HSE06 ΔSCF on r2SCAN geometries predicts that P on Se's site next to interstitial H in 2H-WSe2 (P63/mmc) (2H polytype, at the measured lattice, charge 0, atom: W with 1 P at 2.38 Å and 5 Se at 2.52 to 2.54 Å, 2.4 Å from the defect) (remark: such values missed their lab check, which had only other elements) has a ΔEB(W 4f) relative to the perfect crystal of -0.15 eV.
r2SCAN ΔSCF gives a Ti substitutional on W (Ti_W) in 2H-tungsten disulfide (P6_3/mmc, No. 194) (2H polytype, at the measured lattice, charge -2, atom: W with 6 S at 2.40 Å, 3.2 Å from the defect) (remark: such values missed their lab check, which had only other elements) a ΔEB(W 4f) relative to the perfect crystal of -1.04 eV, an initial-state contribution to the W 4f core-level shift relative to the perfect crystal of -1.02 eV and a final-state relaxation contribution to the W 4f BE shift from the perfect-lattice value of -0.02 eV.
r2SCAN ΔSCF gives W on In's site next to interstitial O in InGaZnO4 (P2/m) (Ga and Zn ordered in rows, charge +3, on the In site with 6 O at 2.17 to 2.23 Å and the O site with 1 Ga at 1.94 Å and 3 In at 2.21 to 2.23 Å, atom: W with 7 O at 1.88 to 2.24 Å, part of the defect) (remark: such values missed their lab check, which had only other elements; less sure, as charge may have moved towards the hole) a W 4f core-level binding energy shift relative to substitutional W on the Ga site in charge state +3 of -0.25 eV and a final-state contribution to the W 4f core-level shift relative to W on the Ga site in charge state +3 of -0.17 eV.